First-principles data

r²SCAN+rVV10 gives (001)-oriented polar orthorhombic Hf0.5Zr0.5O2 (space group Pca2_1) between short-circuited titanium-terminated TiN(111) electrodes (8 cation planes thick, ordered alloy, rock-salt TiN strained to fit the film, abrupt single-domain model, polarization counted from cubic fluorite, with Y in place of all the outermost cations and 1/2 O removed for each outermost cation at its top interface, polarized toward the top interface, planes counted from the interface that the polarization points away from) (remark: not checked against measurements) a LDOS at E_F (cation plane 1) of 0.23 per eV per cation, a LDOS at E_F (cation plane 2) of 0.013 per eV per cation, a LDOS at E_F (cation plane 3) of 0.0019 per eV per cation, a LDOS at E_F (cation plane 4) of 0.00022 per eV per cation, a LDOS at E_F (cation plane 5) of 0.00039 per eV per cation and a LDOS at E_F (cation plane 6) of 0.0035 per eV per cation.

r²SCAN+rVV10 gives a shorted capacitor of tetragonal (P42/nmc) HfO2 (100) between Ta-ended TaN(111) electrodes (8 cation planes thick, clamped to the polar phase's lattice, pseudocubic indices, fourfold axis in the plane along the polar phase's long axis, rock-salt TaN strained to fit the film, abrupt single-domain model, planes counted from an interface, mean of both sides) (remark: not checked against measurements; an electrode reconstructed) a LDOS at E_F (cation plane 1) of 0.265 per eV per cation, a LDOS at E_F (cation plane 2) of 0.029 per eV per cation, a LDOS at E_F (cation plane 3) of 0.0020 per eV per cation and a LDOS at E_F (cation plane 4) of 0.000185 per eV per cation.

r²SCAN+rVV10 gives a shorted capacitor of wurtzite AlN (0001) between MoSi2(110) electrodes (8 cation planes thick, tetragonal MoSi2 strained to fit the film, abrupt single-domain model, polarized from bottom to top, with one N vacancy in the outermost layer at the top interface, one per 75 Å², neutral cell, planes counted from the interface that the polarization points away from) (remark: not checked against measurements; an electrode reconstructed) a LDOS at E_F (cation plane 1) of 0.0044 per eV per cation, a LDOS at E_F (cation plane 2) of 0.00035 per eV per cation, a LDOS at E_F (cation plane 3) of 4.9e-05 per eV per cation, a LDOS at E_F (cation plane 4) of 3e-05 per eV per cation, a LDOS at E_F (cation plane 5) of 0.00015 per eV per cation and a LDOS at E_F (cation plane 6) of 0.0016 per eV per cation.

r²SCAN+rVV10 predicts that a shorted metal-ferroelectric-metal structure of Pca2_1 Hf0.5Zr0.5O2(001) with Mo(110) as top and bottom electrodes (8 cation planes thick, ordered alloy, bcc Mo strained to fit the film, abrupt single-domain model, polarization counted from cubic fluorite, with Pt in place of the metal of the electrode's first plane at its top interface, polarized toward the top interface, planes counted from the interface that the polarization points away from) (remark: not checked against measurements; an electrode reconstructed) has a LDOS at E_F (cation plane 1) of 0.073 per eV per cation, a LDOS at E_F (cation plane 2) of 0.0033 per eV per cation, a LDOS at E_F (cation plane 3) of 0.00017 per eV per cation, a LDOS at E_F (cation plane 4) of 1.4e-05 per eV per cation, a LDOS at E_F (cation plane 5) of 4.4e-05 per eV per cation and a LDOS at E_F (cation plane 6) of 0.00056 per eV per cation.

r²SCAN+rVV10 predicts that a short-circuited Ni(111)/wurtzite Al0.67Sc0.33N(0001)/Ni(111) capacitor (8 cation layers, cation-ordered alloy with the minority species in zigzag chains, face-centered cubic Ni strained into lattice match with the film, sharp-interface monodomain model, layers indexed from the interface at the tail of P) (remark: not checked against measurements) has a LDOS at E_F (cation plane 1) of 0.017 per eV per cation, a LDOS at E_F (cation plane 2) of 0.0028 per eV per cation, a LDOS at E_F (cation plane 3) of 0.00034 per eV per cation, a LDOS at E_F (cation plane 4) of 9.7e-05 per eV per cation, a LDOS at E_F (cation plane 5) of 0.00030 per eV per cation and a LDOS at E_F (cation plane 6) of 0.0014 per eV per cation.

r²SCAN+rVV10 gives a shorted metal-ferroelectric-metal structure of Pca2_1 ZrO2(001) with Mo(110) as top and bottom electrodes (8 cation planes thick, bcc Mo strained to fit the film, abrupt single-domain model, polarization counted from cubic fluorite, with 1 O removed for each outermost cation at its top interface, polarized away from the top interface, planes counted from the interface that the polarization points away from) (remark: not checked against measurements) a LDOS at E_F (cation plane 1) of 0.26 per eV per cation, a LDOS at E_F (cation plane 2) of 0.017 per eV per cation, a LDOS at E_F (cation plane 3) of 0.0015 per eV per cation, a LDOS at E_F (cation plane 4) of 0.00011 per eV per cation, a LDOS at E_F (cation plane 5) of 5.6e-05 per eV per cation and a LDOS at E_F (cation plane 6) of 0.00060 per eV per cation.

r²SCAN+rVV10 predicts that a shorted capacitor of monoclinic (P21/c) ZrO2 (001) between RuAl(110) electrodes (8 cation planes thick, clamped to the polar phase's lattice, twofold axis a along the polar phase's long axis, CsCl-type RuAl strained to fit the film, abrupt single-domain model, planes counted from an interface, mean of both sides) (remark: not checked against measurements) has a LDOS at E_F (cation plane 1) of 0.066 per eV per cation, a LDOS at E_F (cation plane 2) of 0.0030 per eV per cation, a LDOS at E_F (cation plane 3) of 0.00018 per eV per cation and a LDOS at E_F (cation plane 4) of 1e-05 per eV per cation.